DFT results

Calculations on Rh₆Mn₄O₁₉ in P1̄ with r²SCAN yield a V/N of 10.0 Å³/atom.

Calculations on PbNb₄Ta in Pmmn with r²SCAN yield a formation energy per atom of 0.15 eV/atom.